hybrid DFT (HSE06) gives tetragonal Nb2VMn3 intermetallic (P4/mmm, No. 123) (+3% (110) biaxial strain) a N(E) within ~0.2 eV of EF of 0.226 states/eV per atom, a strain energy of 31.57 meV/atom and an average in-plane stress (σxx + σyy)/2 (tensile > 0) of 11.90 GPa.

DFT-PBEsol gives tetragonal hafnium iron nickel silicide (HfFeNiSi2) (I-4m2, No. 119) (uniaxially strained by -2.4% along [001], zero transverse strain) a N(E) within ~0.2 eV of EF of 0.587 states/eV per atom, a strain energy of 8.484 meV/atom and a σ (uniaxial, tension positive) of -8.554 GPa.

DFT-PBEsol predicts that V3WSi2C2 (P3m1) (on the lattice of V3WAl2C2) has a N(E) within ~0.2 eV of EF of 0.799 states/eV per atom.

HISS gives D022 vanadium trialuminide a N(E) within ~0.2 eV of EF of 0.126 states/eV per atom.

DFT (LDA) predicts that tetragonal ZrAuLi intermetallic (I4mm, No. 107) (using the ZrAuCu cell parameters) (remark: doubtful: the average over energy may be far from the value at the Fermi level itself, and can even change the other way) has a N(E) within ~0.2 eV of EF of 0.535 states/eV per atom.

v2-sregTM gives hexagonal YPd2Al3 intermetallic (P6/mmm, No. 191) (-1.5% (10-10) biaxial strain) a N(E) within ~0.2 eV of EF of 0.424 states/eV per atom.

LAK predicts that orthorhombic RuW2C2N (Amm2, No. 38) has a N(E) within ~0.2 eV of EF of 0.289 states/eV per atom.

DFT (LDA) gives Ti2Cr (Cmcm) (+1.2% uniaxial strain along [010]) a N(E) within ~0.2 eV of EF of 1.481 states/eV per atom.

DFT (r2SCAN) predicts that A15 V3Pt (Pm-3n) (+1.6% biaxial strain in the (001) plane) has a N(E) within ~0.2 eV of EF of 1.386 states/eV per atom, a strain energy of 10.06 meV/atom and an average in-plane stress (σxx + σyy)/2 (tensile > 0) of 7.199 GPa.

LAK predicts that tetragonal Mg2CoAg intermetallic (P4/mmm, No. 123) has a N(E) within ~0.2 eV of EF of 0.404 states/eV per atom and an avg. Fermi velocity vF of 5.063 10⁵ m/s.

optB86b-vdW gives hexagonal hafnium nickel antimonide (Hf6NiSb2) (P-62m, No. 189) (using the Hf6NiGa2 cell parameters) a N(E) within ~0.2 eV of EF of 0.550 states/eV per atom.

DFT (r2SCAN) predicts that hexagonal Ti4Ga3 intermetallic (P6/mmm, No. 191) has a N(E) within ~0.2 eV of EF of 0.382 states/eV per atom.

hybrid DFT (HSE06) predicts that cubic Au2In intermetallic (Fd-3m, No. 227) has a N(E) within ~0.2 eV of EF of 0.354 states/eV per atom.

DFT-PBEsol gives tetragonal barium calcium antimonide (BaCaSb) (P4/nmm, No. 129) (remark: doubtful: the average over energy may be far from the value at the Fermi level itself, and can even change the other way) a N(E) within ~0.2 eV of EF of 1.603 states/eV per atom.

DFT (r2SCAN) gives cubic PtMn intermetallic (Pm-3m, No. 221) (using the NiMn cell parameters) a N(E) within ~0.2 eV of EF of 0.494 states/eV per atom, an avg. Fermi velocity vF of 6.500 10⁵ m/s, a spin polarization around the Fermi energy of -47.16 % and a highest spin magnetic moment among all atomic sites of 3.929 μ_B. When unstrained PtMn (P4/mmm) is measured, the ordered moment is 4.3 μB (for Mn, neutron diffraction).

DFT-PBEsol gives Sc2CS (R-3m) a N(E) within ~0.2 eV of EF of 0.076 states/eV per atom, a polarization-averaged intraband plasma energy of 1.830 eV, an intraband plasma frequency ωp (E ∥ ab) of 1.923 eV, a direction-averaged ρλ of 78.12 10⁻¹⁶ Ω m² and an ab-plane ρ × λ of 71.64 10⁻¹⁶ Ω m².

AM05 predicts that monoclinic NbNiPt intermetallic (C2/c, No. 15) (under biaxial strain of +4.5% in the (001) plane, other dimensions fixed) has a N(E) within ~0.2 eV of EF of 0.776 states/eV per atom.

hybrid DFT (HSE06) predicts that orthorhombic YFeAl2 intermetallic (Cmcm, No. 63) has a N(E) within ~0.2 eV of EF of 0.349 states/eV per atom, a spin polarization around the Fermi energy of -21.42 % and a highest spin magnetic moment among all atomic sites of 2.880 μ_B.

hybrid DFT (HSE06) predicts that hexagonal Pd2Ge (P-62m, No. 189) has a N(E) within ~0.2 eV of EF of 0.188 states/eV per atom.

HSE03 gives orthorhombic YAl intermetallic (Cmcm, No. 63) (remark: doubtful: it relaxed to a cell whose proportions differ from the given one's by over 8%) a N(E) within ~0.2 eV of EF of 0.856 states/eV per atom and an avg. Fermi velocity vF of 3.590 10⁵ m/s.

optPBE-vdW predicts that tetragonal BaZn2AlSn intermetallic (I4mm, No. 107) has a N(E) within ~0.2 eV of EF of 0.369 states/eV per atom.

rev-vdW-DF2 predicts that hexagonal TiPtAl intermetallic (P63/mmc, No. 194) has a N(E) within ~0.2 eV of EF of 0.697 states/eV per atom.

rev-vdW-DF2 gives MoPt2 (I4/mmm) (on the lattice of TaPt2) (remark: doubtful: the average over energy may be far from the value at the Fermi level itself, and can even change the other way) a N(E) within ~0.2 eV of EF of 0.850 states/eV per atom.

DFT (r2SCAN) predicts that orthorhombic ZrCoZn intermetallic (Imma, No. 74) has a N(E) within ~0.2 eV of EF of 1.049 states/eV per atom, a G_VRH of 67.89 GPa, a modulus of elasticity (Hill average) of 177.3 GPa, a ν_VRH of 0.306, a longitudinal sound velocity vl (polycrystalline) of 5.482 km s⁻¹ and a shear sound speed (polycrystalline) of 2.898 km s⁻¹.